First-principles data

When the decomposition of surface-bound (CH3)3CNH2 to surface-bound CH3C(CH2)(CH3)NH2 and H on Ir(111) with 2.9 coadsorbed PF3 per nm² (surface cell area 1.03 nm²) is calculated with r²SCAN+rVV10//rev-vdW-DF2 (remark: the same calculation in rev-vdW-DF2 missed its lab check on clean surfaces' barriers; any barrier to entering the layer is left out), the energy of the transition state relative to the gas-phase reactant is -1.12 eV.
When B on Mg's site next to N on O's site in MgO [Fm-3m] (charge +1, spin 1/2, about Cs symmetry, nucleus: O with 1 B at 1.41 Å and 4 Mg at 2.16 to 2.25 Å, 2.44 Å from the atom with the most spin, mean of 2 alike) is calculated with r²SCAN on HSE06 geometries (remark: this charge is never the stable one), the quadrupole coupling eQVzz/h of ¹⁷O is -4.02 MHz and the net spin on the atom (in its Voronoi cell) is 0.035 electrons.
We ran PBE0-D3(BJ)/SMD//B3LYP-D4 on the splitting of MoO2(OH)-OMoO2OH (model cluster for MoO3) at its Mo–O bond by aqueous HF with two etchant molecules taking part (route starting with metal binding of the new group, in 1 M pre-associated etchant with 3 extra explicit solvent waters) (remark: this method missed its lab check; the change with temperature is unreliable; a lower path may exist; the metal has fewer neighbors than in many solids, so may react far more easily than its film; the metal may hold too few waters; ωB97M-V's barriers on metals are below measured ones; forms with a further bridge, which can be much lower, were left out) and found that its log10 of the Eyring rate per bond in s⁻¹ (80 °C, 1 mol/L of preassociated etchant) is 6.1.
We ran RPBE-D3//r²SCAN+rVV10 on Ti(OiPr)4 adsorbed on hydroxylated wurtzite ZnO(0001), with 5.6 bridging OH per nm² (adsorbed without dissociation, 0.69/nm²) (remark: not checked against measurements; partly dissociated, with a bond stretched by over 18%; the slab has an unscreened polarization field; a bond of the surface opens) and found that its adsorption energy (negative if bound) is -2.66 eV.
When the transition state for gas-phase oxidative addition of GeH4 to RhCl3 to give RhH(GeH3)Cl3 (singlet-state reaction) is calculated with ωB97X-D3(BJ), the Ge-H distance (breaking bond) is 1.74 Å, the Ge-H Mayer bond order (breaking bond) is 0.34, the Rh-Ge distance (forming bond) is 2.69 Å, the Rh-Ge Mayer bond order (forming bond) is 0.37, the Rh-H distance (forming bond) is 1.59 Å and the Rh-H Mayer bond order (forming bond) is 0.61.
When a nitrogen-for-oxygen substitution (N(O)) in ordered Hf0.5Zr0.5O2 [Pc] (O position, neighbour shell 2 Hf + 2 Zr averaging 2.19 Å, spin moment 1 μB at q = 0, 0 μB at q = -1, metastable at q = 0) is calculated with r2SCAN (remark: one charge is never the lowest (negative U); the host also self-traps holes; such energies were too low in their lab check), the vertical photoionization energy (hole release from charge 0) is 2.01 eV.
When a B atom (in B2H6; bonded to 3 H, and to N of the surface) of reacted B2H6 (rearranged) on bare GaN(10-10) (coverage 1.01 per nm²) is calculated with r²SCAN on r²SCAN+rVV10 geometries (remark: other products may be lower), the Bader charge of B (ground state) is 1.91 e, the Bader charge of B (with the core hole, counting its charge) is 0.35 e and the adsorbate's gain of Bader electrons with the core hole (which overstates the charge transfer) is 0.68.
When a Zn atom (bonded to 4 O at 1.97 to 2.18 Å; 4.5 Å from the defect's centre; 0.9 Å into the amorphous InGaZnO4 from the interface) at an O vacancy with 2 N in place of 2 O beside it (charge +6; 4.0 Å into the amorphous InGaZnO4 from the interface) in a stack of model 2 of the amorphous SiO2/amorphous InGaZnO4 heterostructure is calculated with HSE06 ΔSCF (remark: atoms' shifts narrowly missed their lab check; one small model of the interface; includes a wider rearrangement of the stack; an unsure alignment; atoms move off their sites; the defect has rebonded away from its first site), the core-level Zn 2p binding-energy shift (relative to the same atom without the defect) is 1.76 eV.
We ran r²SCAN+rVV10 on a Cl atom (in AlCl2; bonded to Al, and to Ti of the surface; one of 2 alike) of the adsorbed product of the step AlCl3 → AlCl2* + Cl* on clean (100)-oriented TiN surface (coverage = 0.86/nm2) (remark: the product may have lower forms) and found that its bond length Cl-Al is 2.20 Å, its bond length Cl-Ti (to the surface) is 2.68 Å and its height above the adsorbate-free surface's top heavy atom is 2.6 Å.
When a carbon interstitial defect (C(i)) in tungsten [Pm-3n] (C at its preferred site, with 5 W in its coordination shell) is calculated with r2SCAN (remark: rough, from a coarse k-mesh), the relaxation volume is 7.3 Å³.
We ran r2SCAN on an extra F atom in amorphous Ru70Ta30 (mean over cells, without zero-point energy) (remark: not checked against measurements; an unconverged hop may be higher; for H in metallic glasses such barriers are mostly above the measured ones; a learned potential made the glass) and found that its activation energy of permeation (per atom, from F2 gas) is 0.04 eV.
When the sulfur-titanium pair (S(O)–Ti(Hf)) in monoclinic hafnium oxide (charge -2, spin 1, on the O site with 3 Hf at a mean 2.08 Å, about C1 symmetry, nucleus: Hf with 6 O at 2.05 to 2.32 Å and 1 S at 2.36 Å, 4.42 Å from the atom with the most spin) is calculated with PBEsol on HSE06 geometries (remark: hardly checked against measurements for such a metal; the isotropic part lacks core polarization), the isotropic ¹⁷⁷Hf hyperfine coupling a is 5.80 MHz and the axial ¹⁷⁷Hf hyperfine coupling b (A∥ = a + 2b) is 0.31 MHz.
We ran r2SCAN on P diffusion in bulk Cu (remark: this method missed its lab check) and found that its energy of the substitutional P above the most stable state of P there is 0.00 eV, its energy of the pair of substitutional P and a vacancy on Cu sites above the most stable state of P there is 0.88 eV and its energy of the P interstitial or interstitialcy above the most stable state of P there is 2.29 eV.
When Ni(acac)2 adsorbed on Ni/Si-terminated NiSi(111) precovered with 7.8 Ni per nm² (1.54 nm² cell, acac: acetylacetonate) is calculated with rev-vdW-DF2, the longest C-O bond length within the adsorbate is 1.36 Å.
When HfS2(P-3m1):Cl_S 1.04%, 3.1×10²⁰ cm⁻³ (layered bulk, periodic dopants (q = 0), undoped r2SCAN+rVV10 cell, w/o SOC) is calculated with LAK on r²SCAN+rVV10 geometries (remark: not checked against measurements), the shift on doping of the lowest level into which the conduction band edge splits is -0.029 eV, the spectral weight of the lowest level into which the conduction band edge splits is 80 %, the shift on doping of the second-lowest level into which the conduction band edge splits is 0.092 eV and the spectral weight of the second-lowest level into which the conduction band edge splits is 19 %.
We ran rev-vdW-DF2 on MoF3/Mo3Si(110) (Si-terminated, Si precoverage 17.7 nm⁻²) (surface cell area 1.35 nm²) (remark: an adsorbed state may be short-lived; the search may have missed a lower arrangement of the layer) and found that its shortest bond from adsorbate Mo to surface Si is 2.45 Å, its shortest bond from adsorbate F to surface Si is 1.71 Å and its longest Mo-F bond length within the adsorbate is 2.38 Å.
We ran r²SCAN+rVV10 on rev-vdW-DF2 geometries on an ordered monolayer of the alkyne C14H26 (R-C≡CH → RCC* + ½ H2, R = dodecyl) on bare Ta(110) surface (molecules packed at 4.35 per nm², 1 to a cell) (remark: not checked against measurements) and found that its reaction energy per molecule (from the uncoated surface and the gas, negative if favourable) is -5.26 eV and its work function of the uncoated surface is 5.01 eV.
We ran HSE06 on Sc on Y's site in YAG (Y3Al5O12) [Ia-3d] and found that its distance from the Sc atom to its nearest neighbour, O (charge +2) is 2.17 Å, its displacement of the Sc atom from the lattice site (charge +2) is 0.28 Å, its distance from the Sc atom to its nearest neighbour, O (charge -1) is 2.30 Å and its displacement of the Sc atom from the lattice site (charge -1) is 0.01 Å.
When the gas-phase protolysis Co(EtCp)2 + HCOOH → Co(EtCp)(HCOO) + EtCpH (EtCpH: 1-ethylcyclopentadiene) is calculated with transition-state theory with Eckart tunneling on r²SCAN-D4//ωB97X-D3(BJ) (remark: the same calculation in ωB97M-V missed its lab check on rates; needs a change of spin, so may be far slower; another path, which needs no crossing of spins, may set the rate), the log10 of the rate constant in cm³ molecule⁻¹ s⁻¹ (100 °C, quartet path, high-pressure limit) is -23.5, the log10 of the rate constant in cm³ molecule⁻¹ s⁻¹ (200 °C, quartet path, high-pressure limit) is -21.5, the log10 of the rate constant in cm³ molecule⁻¹ s⁻¹ (300 °C, quartet path, high-pressure limit) is -20.2 and the log10 of the rate constant in cm³ molecule⁻¹ s⁻¹ (400 °C, quartet path, high-pressure limit) is -19.3.
When gaseous SiF3(NiPr2) (name: (diisopropylamino)trifluorosilane) is calculated with G0W0@ωB97X-D3(BJ)//ωB97X-D3(BJ), the binding energy of occupied level 19 (counted from the highest, with levels of like energy grouped) is 18.9 eV and the binding energy of occupied level 20 (counted from the highest, with levels of like energy grouped) is 19.9 eV.
We ran r²SCAN ΔSCF on r²SCAN+rVV10 geometries on an O atom (in CH3AlClO3; bonded to O and C; accepting an H bond from O) of the adsorbed product of the step O-AlMeCl* + O3 → O-AlCl(CH2-OOOH)* (earlier: AlMe2Cl monomer binds at O-H and loses Me as CH4) on α-cristobalite SiO2(101) with 4.9 single silanols per nm² (coverage 0.61 per nm²) (remark: its lab check passed, but had no case like this; the product may have lower forms) and found that its core-level O 1s binding energy (from the vacuum level of the adsorbate-free surface, calibrated to one measured line) is 539.90 eV, its core-level O 1s binding-energy shift (relative to the substrate's own line) is 1.92 eV, its initial-state part of the O 1s shift (relative to the substrate's own line) is 2.26 eV and its final-state (screening) part of the O 1s shift (relative to the substrate's own line) is -0.34 eV.
We ran PBEsol on r²SCAN geometries on substitutional gold on an titanium site in a-Ti38B25N37 (sample mean, one value per site) (remark: not checked against measurements; a learned potential made the glass) and found that its substitution energy (against bulk Au and bulk Ti) is 4.16 eV.
When CH2CCC adsorbed on the Co/Si-terminated CoSi2(110) surface is calculated with rev-vdW-DF2, the net Bader charge on the adsorbate is -1.63 e, the work function change on adsorption (one adsorbate per 1.21 nm²) is -0.16 eV and the highest harmonic wavenumber of the adsorbate is 3107 cm-1.
When the reaction 1/2 I2(g) → I(surface) on restructured C54 TiSi2(001) with 3.8 I nm⁻² adsorbed on the initially bare surface (1.57 nm² surface cell) is calculated with r²SCAN+rVV10 (remark: not checked against measurements; a rebuilt layer, which a real surface needn't reach; r2SCAN+rVV10's magnetism here may be an artefact), the mean reaction energy (from zero up to this coverage) is -2.05 eV and the mean reaction energy (from 0.6 per nm² up to this coverage) is -2.04 eV.
When a Ga atom (with a share of the trapped electrons; neighbours O at 1.85, 1.90 and 1.94 Å; nearest metal Ga at 2.67 Å; 1.68 Å from the defect) at an O vacancy (charge 0; the missing O was bonded to 2 Ga and 1 Zn; nearest metals Ga at 1.5 Å, Ga at 1.7 Å, Zn at 2.1 Å, Ga at 3.2 Å and In at 3.5 Å) in non-crystalline In–Ga–Zn oxide with [In]:[Ga]:[Zn] = 10:1:1 is calculated with r2SCAN (remark: not checked against measurements; a learned potential made the glass; it may ionize in a larger cell; with the core hole its sign may differ), the initial-state Ga 1s binding-energy shift (relative to its element's mean in the defect-free film) is 0.11 eV and the initial-state Ga 1s binding-energy shift (relative to the same atom without the defect) is 0.18 eV.
We ran rev-vdW-DF2 on N2 adsorbed on Mo(110) precovered with 1.7 PhEt per nm² (1.75 nm² cell, PhEt: ethylbenzene) (remark: this method missed its lab check on clean surfaces; the search may have missed a lower arrangement of the layer) and found that its adsorption energy (negative if bound) is -1.64 eV.
When a C atom (in C2H6Al; bonded to 3 H and Al; C-Al 2.00 Å) of the adsorbed product of the step O-H* + AlMe3 → O-AlMe2* + CH4 on β-phase Ga2O3 (010) facet with a hydroxyl layer of 5.8 terminally bound and 5.8 bridge-bonded OH per nm² (coverage = 0.73/nm2) is calculated with HSE06 ΔSCF on r²SCAN+rVV10 geometries (remark: not checked against measurements; the product may have lower forms), the core-level C 1s binding-energy shift (relative to C bonded to 3 H and Al in gaseous AlMe3) is -1.78 eV.
When Ni(tmeda)(C2H5)Cl adsorbed on Al-terminated NiAl(100) (tmeda: tetramethylethylenediamine) is calculated with optB88-vdW//rev-vdW-DF2 (remark: the same calculation in rev-vdW-DF2 missed its lab check; a bond is so stretched that an adsorbate may be little more than its pieces; a pose with a barely broken bond is lower; some starts fell apart, so it may be short-lived), the formation energy (against Ni(s), CH4(g), NH3(g), HCl(g) and H2(g)) is 4.31 eV.
We ran rev-vdW-DF2 on H2(ads) → 2 H(ads) on Rh(211) with 5.6 preadsorbed Cl atoms per nm² (surface cell area 1.07 nm²) and found that its H-H distance in the transition state (breaking bond) is 1.15 Å, its magnitude of the transition state's imaginary frequency (rigid slab) is 717 cm-1, its net Bader charge on the adsorbate in the transition state is 0.01 e and its zero-point correction to the forward barrier is -0.08 eV.
When an O vacancy near the interface of SiO2 on the polar faces of 4H-SiC (3.5 Å into the amorphous SiO2 from interface 1, the Si face, (0001), of 4H-SiC against SiO2, total charge 0, reaction: Si-Si + a free H atom → Si• + H-Si, or a bridge of H) is calculated with HSE06 (remark: one path at one site in one model; the products have a lower arrangement; not checked against measurements), the reverse barrier is 2.09 eV.
When the reaction H(g) + CH3* → CH4(g) (abstraction by a radical) at a surface C atom on otherwise H-covered diamond(111) (a neighbouring C bears H, 0.88 nm² cell) is calculated with r²SCAN+rVV10, the Bader charge of the reacting H atom at the transition state is -0.10 e.
We ran HISS on interstitial Cl near the interface of amorphous Al2O3 on amorphous InGaZnO4 (0.9 Å into the amorphous InGaZnO4 from interface 1, bonded to 1 Ga + 1 Zn at charge +1, bonded to 1 Ga + 1 Zn at charge -1) (remark: one site in one model; includes a wider rearrangement of the stack; involves a charge at which the stack's own anions bond to each other; the defect moves or rebonds away from this site; not converged with the cell's size; the same calculation in HSE06 missed its lab check) and found that its transition level above valence band of amorphous InGaZnO4 (+1/-1) is 1.52 eV.